First-principles data

[r²SCAN] Cr2MnZnF8 (C2/m), (100) surface, 10.2 Å film (remark: not the ground state): largest atomic spin magnetic moment = 4.374 Bohr magnetons
[v2-sregTM] Sn6PtSr2(10-10) surface (No. 164), 11.6 Å thin film: work function φ = 3.22 eV
[rVV10] RhBiBr6 (No. 5), two-dimensional crystal, 1L nanosheet: cleaving energy = 0.25 J m-2
[HISS] CuScOS(100) surface (No. 129), 10.8 Å thin film (remark: doubtful: the cells may differ in a second way, such as a distortion that only some of them made, so their differences needn't come from the stated change): calculated smallest direct gap = 3.072 eV
[DFT-LDA] PdCr2Te6 (No. 162), two-dimensional crystal, 1L nanosheet: net magnetization = 0.57 μB per atom
[HSE] AuYSrSe2S (No. 6): ρ_calc = 6.141 g cm⁻³, nearest-neighbor distance averaged over all atoms = 2.741 Å, a-axis length = 8.384 Å, cell parameter along the b axis = 4.094 Å, unit-cell edge length c = 9.157 Å, conventional-cell β = 104.2 degrees
[HISS+SOC] TcKO3 (No. 11), neutral vacant oxygen site (4-fold site), 30-atom supercell: calculated largest energy gap near the Fermi level = 3.217 eV, calculated HOMO-LUMO energy gap ΔEHL = 3.217 eV
[HSE] WGa4 (Im-3m), neutral W vacancy, 40-atom cell: calculated HOMO-LUMO energy gap ΔEHL = 0.000 eV
[DFT-LDA] BiBaLi (No. 194), antimony substitutional on bismuth, 1 out of 8 (remark: doubtful: it includes the strain energy of another functional's geometry): energy of substitution = -0.23 eV
[GGA-PBEsol] delafossite CuScO2 (No. 166), bismuth substitutional on copper, 1 out of 7: total magnetization of the cell = 2 Bohr magnetons
[HSEsol+SOC] In2Zn2O5(11-20) surface (No. 160), 3.4 Å thin film: calculated smallest direct gap = 2.500 eV
[SevenNet-0 (machine-learned potential)] CuPd2Hf(100) surface (No. 139), 5.9 Å thin film: surface energy per unit area = 1.45 J m-2
[HSE] In4Cu2Sr3(110) surface (No. 12), 8.6 Å thin film (remark: doubtful: it includes the strain energy of another functional's geometry): surface energy per unit area = 0.65 J m-2
[PBEsol+DMFT] Cu2ZnSnS4 (I-4), Mo substituting for Sn, 1 in 5: largest local d moment surviving at long times in the paramagnet = 1.753 Bohr magnetons, highest instantaneous on-site magnetic moment of the d electrons = 2.275 Bohr magnetons
[GGA-PBEsol] Hg2MgSe3 (No. 8): ΔHf = -0.53 eV per atom
[r²SCAN] GaMnSi (No. 139), neutral manganese antisite on the gallium site, 30-atom supercell: avg. 1NN radial relaxation around the defect (+ outward, − inward) = -0.011 Å, largest displacement magnitude among host-lattice atoms = 0.078 Å